First-principles data

[GGA-PBEsol] Au2SnBi (P-6m2, #187), P-6m2 order with 100% unlike pairs: calculated electronic band gap = 0.00 eV